Simulation summary

According to LC-ωPBE-D3(BJ)/SMD//B3LYP-D4, aqueous-phase scission of the gallium–phosphorus bond in Ga(OH)2(H2O)-PH2 (a molecular model for GaP) by HF (6 further explicit waters, etchant at 1 mol/L, a path on which the metal first binds the new group) (remark: this method missed its lab check; the metal has fewer neighbors than in many solids, so may react far more easily than its film; the metal may hold too few waters; ωB97M-V's barriers on metals are below measured ones) has a Gibbs energy barrier at 25 °C (largest rise from the reactants or any minimum reached first) of 56.6 kJ/mol and a log10 of the Eyring rate per bond in s⁻¹ (25 °C, 1 mol/L of etchant) of 2.9. According to transition-state theory on rev-vdW-DF2//r²SCAN+rVV10, hexafluoroacetylacetone (enol) adsorbed on amorphous HfO2 with 6.7×10¹⁴ OH/cm² (1.19 nm² cell, gas at 10 Pa) (remark: not checked against measurements; one patch of a glass that a learned potential made) has a log10 of the equilibrium fractional coverage by the intact molecule, ignoring reactions (250 °C) of -6.4.